{"formula": "lanthanum cobalt iodide LaCoI", "sg": "#164", "xc": "r2SCAN+rVV10", "energy of formation [eV/atom]": -0.83}
{"formula": "thorium cobalt boride ThCo2B2", "sg": "#70", "xc": "r2SCAN", "energy of formation [eV/atom]": -0.44}
{"formula": "cesium silver mercury telluride CsAgHgTe2", "sg": "#119", "xc": "r2SCAN+rVV10", "energy of formation [eV/atom]": -0.56}
{"formula": "aluminum phosphide AlP", "sg": "#36", "expt.": "AlP (F-43m): formation enthalpy = -39.8 kcal/mol (298 K)", "xc": "HSEsol", "energy of formation [eV/atom]": -0.65}